Simulation summary

formula	space group	method	result
antiperovskite Y3SnC	-	DFT-r2SCAN	elastic constant C11 189 GPa; elastic constant C12 35.7 GPa; elastic constant C44 62.2 GPa
Al3 B1 Ta5	#193	DFT-r2SCAN	elastic constant C11 374 GPa; elastic constant C12 104 GPa; elastic constant C13 101 GPa; elastic constant C33 396 GPa; elastic constant C44 139 GPa